Formula	Space group	Functional	p-type pinning level E_pin − E_VBM [eV]	CBM energy minus n-type Fermi-level pinning energy [eV]
Ru2PoTe3	R-3	the study of doping limits (r2SCAN+rVV10, against HSE06's band edges)	-0.17	-1.26